a free-standing (-111) film of 6 cation layers cut from monoclinic (P21/c) Hf0.5Zr0.5O2 (Hf and Zr in alternate planes, bare, doped with 1 Ba for Hf and 1 O vacancy per 44 Å² cell, dopants in the second cation layer) was studied in LDA on r2SCAN+rVV10 geometries (remark: the same calculation in r2SCAN+rVV10 missed its lab check), where its segregation energy from the film's middle (negative if favorable) equals -0.387 eV per Ba.